Calculations on an O atom (bonded to 1 In and 3 Zn; 3.65 Å from the defect) at interstitial H (charge +1; as a hydroxyl; nearest metals Ga at 2.5 Å, Zn at 2.7 Å, Zn at 2.7 Å, In at 2.8 Å and Zn at 2.8 Å) in amorphous InGaZnO4 (cooled at 3 K/ps) with LAK on r2SCAN geometries (remark: such values missed their lab check; a learned potential made the glass) yield a quadrupole coupling C_Q of ¹⁷O of -1.65 MHz.